formula & symmetry & case & method & remark & substitution energy [eV] \\
\hline
nevskite (bismuth monoselenide) & - & Cl$_{\mathrm{Se}}$ center (site 1 of 3), substituted fraction x = 1/18 & PBE+D3(BJ) & - & -0.06 \\
ZnSiPAs & #9 & Ge$_{\mathrm{Si}}$ center, substituted fraction x = 1/8 & GGA-PBEsol & - & 0.31 \\
M-yttrium orthoniobate & - & Ta$_{\mathrm{Nb}}$ center, substituted fraction x = 1/4 & GGA-PBEsol & - & -0.40 \\
WMoS$_{3}$Te & #156 & I$_{\mathrm{Te}}$ center, substituted fraction x = 1/4 & optB88-vdW & doubtful: it includes the strain energy of another functional's geometry & 0.89 \\
Zn2PBr & R3m & As substituting for P, under +1% of biaxial strain in the (0001) plane (on the ordered crystal's own axes), 1 in 7 & PET-OMat-S (machine-learned potential) & - & 0.20 \\
B20 cobalt monogermanide & - & In$_{\mathrm{Ge}}$ center, substituted fraction x = 1/16 & PET-OMat-S (machine-learned potential) & - & 0.96 \\
PtNiSi2 & P4mm & Ag substituting for Pt, 1 in 8 & PET-OMat-S (machine-learned potential) & - & 2.14 \\
K3AuO & Pm-3m & N substituting for O, 1 in 7 & SevenNet-0 (machine-learned potential) & - & 4.82 \\
ordered CaTe$_{0.75}$Se$_{0.25}$ & #221 & Sb$_{\mathrm{Se}}$ center, substituted fraction x = 1/4 & LDA & doubtful: it includes the strain energy of another functional's geometry & 2.90 \\
Mo$_{3}$B & #63 & N$_{\mathrm{B}}$ center, substituted fraction x = 1/6 & GGA-PBE & - & 1.22 \\
4H-germanium & - & As$_{\mathrm{Ge}}$ center (site 1 of 2), substituted fraction x = 1/32 & GGA-PBEsol & doubtful & 0.34 \\
Pb$_{2}$SnS$_{3}$ & #11 & Ag$_{\mathrm{Pb}}$ center (site 2 of 2), substituted fraction x = 1/8 & PET-OMAD-S (machine-learned potential) & - & 1.08 \\
CuAl3 & C2/m & Ga substituting for Al (next to 8 Al and 4 Cu), 1 in 27 & GGA-PBEsol & - & 0.04 \\
C15 TaCo2 & Fd-3m & Pt substituting for Co, 1 in 16 & GGA-PBE & - & -0.24 \\
TaMoCuAl$_{5}$ & #123 & Ge$_{\mathrm{Al}}$ center (next to 6 Al, 2 Cu, 2 Mo and 2 Ta), substituted fraction x = 1/20 & PET-OMAD-S (machine-learned potential) & - & 0.09 \\
ordered Sn$_{0.25}$Si$_{0.75}$ & #12 & As$_{\mathrm{Sn}}$ center, substituted fraction x = 1/8 & PET-OMAD-S (machine-learned potential) & - & -0.36 \\